Calculated properties

Calculations on an O atom (bonded to 2 In and 1 Zn; to 3 In without the defect; 2.53 Å from the defect) at interstitial H (charge +1; as a hydroxyl; nearest metals Zn at 2.5 Å, In at 2.6 Å, In at 2.6 Å, In at 2.7 Å and Ga at 2.9 Å) in low-density a-InGaZnO4 model with ρ = 5.53 g·cm⁻³ with r²SCAN (remark: such values missed their lab check; a learned potential made the glass) yield a quadrupole coupling C_Q of ¹⁷O of 3.87 MHz and a field-gradient asymmetry η of 0.73.